DFT results

AgCNTe [Pnnm]
functional: LAK
remark: doubtful: it includes the strain energy of another functional's geometry
formation energy: 0.27 eV/atom